Simulation summary

the aqueous cleavage of the Si-Ge bond of Si(GeH3)(OH)2-GeH3 (a cluster model of SiGe) by H3PO4 (3 further explicit waters, etchant at 1 mol/L, associative path) was studied in ωB97M-V/SMD//B3LYP-D4 (remark: this method missed its lab check; in ωB97M-V/SMD it lies below a neighboring minimum, so is no barrier from that side), where its Gibbs free energy of TS3 (H transfer) relative to the separated reactants at 25 °C equals 54.2 kJ mol⁻¹.
Si-Si bond cleavage in Si(SiH3)2(OH)-SiH3 (a cluster model of silicon) by F⁻ in aqueous solution (2 additional explicit H₂O, etchant at 1 mol L⁻¹, associative reaction path) was studied in ωB97M-V/SMD//B3LYP-D4 (remark: this method missed its lab check; in ωB97M-V/SMD it lies below a neighboring minimum, so is no barrier from that side), where its Gibbs free energy of TS3 (H transfer) relative to the separated reactants at 25 °C equals 37.9 kJ mol⁻¹.
the aqueous cleavage of the Ga-P bond of Ga(OH)2(H2O)-PH2 (a cluster model of GaP) by HF (3 further explicit waters, etchant at 1 mol/L, a path on which the metal first binds the new group) was studied in DLPNO-CCSD(T)/CBS//B3LYP-D4 plus ωB97M-V/SMD solvation (remark: this method missed its lab check; in ωB97M-V/SMD it lies below a neighboring minimum, so is no barrier from that side; includes the metal's uptake of water; the metal may hold too few waters), where its free energy of the third transition state (Ga-P bond breaking) with respect to the isolated reactants at 25 °C equals -10.6 kJ mol⁻¹.
Within r2SCAN-D4/SMD//B3LYP-D4, Si-O cleavage by aqueous HF/H3PO4 in a Si(OH)2F-OSiH3 cluster representing SiO2 (3 additional explicit water molecules, 1 M preassociated etchant, associative pathway) (remark: this method missed its lab check; in ωB97M-V/SMD it lies below a neighboring minimum, so is no barrier from that side) is found to have a free energy of the third transition state (Si-O bond breaking) with respect to the isolated reactants at 25 °C of 24.3 kJ mol⁻¹.
Within LC-ωPBE-D3(BJ)/SMD//B3LYP-D4, Hf–O bond cleavage by F⁻ in the hafnium silicate cluster model HfF3-OSi(OH)3 in aqueous solution (3 extra explicit H2O, [etchant] = 1 M, incoming ligand coordinates to the metal first) (remark: this method missed its lab check; no saddle was found, so a constrained structure stands in for it; includes the metal's uptake of water; the metal may hold too few waters; forms with a further bridge, which can be much lower, were left out) is found to have a free energy of the third transition state (Hf-O bond breaking) with respect to the isolated reactants at 25 °C of -53.3 kJ mol⁻¹.
Si–N bond rupture upon H2SO4 attack on the silicon nitride model compound Si(NHSiH3)2(OH)-NHSiH3 in aqueous media (3 additional explicit water molecules, 1 M preassociated etchant, associative pathway) was studied in PBE0-D3(BJ)/SMD//B3LYP-D4 (remark: this method missed its lab check), where its free energy of the third transition state (Si-N bond breaking) with respect to the isolated reactants at 25 °C equals 14.4 kJ mol⁻¹ and its ΔG of the product complex vs. separated reactants (25 °C) equals -41.6 kJ mol⁻¹.
the Si-N cleavage reaction in silicon nitride wet etching by aqueous OH⁻ (model cluster Si(OH)2F-NHSiH3) (3 additional explicit H₂O, etchant at 1 mol L⁻¹, associative reaction path) was studied in LC-ωPBE-D3(BJ)/SMD//B3LYP-D4 (remark: this method missed its lab check; in ωB97M-V/SMD it lies below a neighboring minimum, so is no barrier from that side), where its Gibbs free energy of TS3 (H transfer) relative to the separated reactants at 25 °C equals 12.3 kJ mol⁻¹.
WO3 etching in water (cluster WO2(OH)-OWO2OH, W-O bond broken by 2 HF) (3 additional explicit water molecules, 1 M preassociated etchant, incoming ligand binds to the metal first) was studied in LC-ωPBE-D3(BJ)/SMD//B3LYP-D4 (remark: this method missed its lab check; no saddle was found, so a constrained structure stands in for it; includes the metal's uptake of water; the metal may hold too few waters; forms with a further bridge, which can be much lower, were left out), where its free energy of the third transition state (W-O bond breaking) with respect to the isolated reactants at 25 °C equals 3.3 kJ mol⁻¹.
the aqueous cleavage of the Si-O bond of SiF-O at a corner of the cage Si4O6, whose other corners bear H (a cluster model of SiO2) by water (associative pathway in pure water, 3 extra explicit H2O) was studied in PBE0-D3(BJ)/SMD//B3LYP-D4 (remark: this method missed its lab check; in ωB97M-V/SMD it lies below a neighboring minimum, so is no barrier from that side), where its Gibbs free energy of TS3 (Si-O bond cleavage and H transfer) relative to the separated reactants at 25 °C equals 13.1 kJ mol⁻¹.
the rupture of the Si–N linkage of Si(NH2)2F–NH2 (a molecular model of silicon nitride) on reaction with the F⁻ ion in water (3 additional explicit H₂O, etchant at 1 mol L⁻¹, associative reaction path) was studied in LC-ωPBE-D3(BJ)/SMD//B3LYP-D4 (remark: this method missed its lab check), where its free energy of the Si–F bond-forming transition state TS3 relative to the isolated reactants at 25 °C equals 81.0 kJ mol⁻¹, its free energy of the adduct INT4 relative to the isolated reactants at 25 °C equals 40.9 kJ mol⁻¹, its ΔG(isolated reactants → Si–N cleavage TS4) at 25 °C equals 51.5 kJ mol⁻¹ and its ΔG of the product complex vs. separated reactants (25 °C) equals -17.7 kJ mol⁻¹.
Si-Si bond cleavage in SiH2(OH)-SiH3 (a cluster model of silicon) by F⁻ in aqueous solution (3 additional explicit H₂O, etchant at 1 mol L⁻¹, associative reaction path) was studied in ωB97M-V/SMD//B3LYP-D4 (remark: this method missed its lab check; in ωB97M-V/SMD it lies below a neighboring minimum, so is no barrier from that side), where its Gibbs free energy of TS3 (H transfer) relative to the separated reactants at 25 °C equals 41.7 kJ mol⁻¹.
the aqueous cleavage of the Si-O bond of Si(OH)F2-OSi(OH)3 (a cluster model of SiO2) by HF (3 further explicit waters, etchant at 1 mol/L, associative path) was studied in ωB97M-V/C-PCM//B3LYP-D4 (remark: this method missed its lab check; in ωB97M-V/SMD it lies below a neighboring minimum, so is no barrier from that side), where its free energy of the third transition state (Si-O bond breaking) with respect to the isolated reactants at 25 °C equals 26.4 kJ mol⁻¹.
Within r2SCAN-D4/SMD//B3LYP-D4, the H3O⁺-promoted hydrolysis of the Si–N bond of the Si3N4 model cluster Si(NH2)2F-N(SiH3)2 in water (3 additional explicit H₂O, etchant at 1 mol L⁻¹, associative reaction path) (remark: this method missed its lab check; in ωB97M-V/SMD it lies below a neighboring minimum, so is no barrier from that side) is found to have a ΔG(TS3, 2 H transfers) vs. separated reactants at 25 °C of -16.1 kJ mol⁻¹.
the aqueous cleavage of the Si-O bond of Si(OH)3-OC2H5 (a cluster model of deposited SiO2) by HF2⁻ (3 additional explicit H₂O, etchant at 1 mol L⁻¹, associative reaction path) was studied in LC-ωPBE-D3(BJ)/SMD//B3LYP-D4 (remark: this method missed its lab check; in ωB97M-V/SMD it lies below a neighboring minimum, so is no barrier from that side), where its free energy of the third transition state (Si-O bond breaking) with respect to the isolated reactants at 25 °C equals 29.4 kJ mol⁻¹.
the wet-etch step in which HF and H3O⁺ in water jointly break the Ge-O bond of the GeO2 cluster model GeCl2(OH)-OGeH3 (3 additional explicit water molecules, 1 M preassociated etchant, associative pathway) was studied in PBE0-D3(BJ)/SMD//B3LYP-D4 (remark: this method missed its lab check; no saddle was found, so a constrained structure stands in for it), where its free energy of the third transition state (Ge-O bond breaking) with respect to the isolated reactants at 25 °C equals 29.2 kJ mol⁻¹.
Within LC-ωPBE-D3(BJ)/SMD//B3LYP-D4, Si-N bond breaking in silicon nitride (modeled by the cluster Si(NHSiH3)3-NH2) by H2O with assistance from 1,2-ethanediamine in aqueous solution (3 additional explicit H₂O, etchant at 1 mol L⁻¹, associative reaction path) (remark: this method missed its lab check; in ωB97M-V/SMD it lies below a neighboring minimum, so is no barrier from that side) is found to have a free energy of the third transition state (Si-N bond breaking) with respect to the isolated reactants at 25 °C of 16.6 kJ mol⁻¹.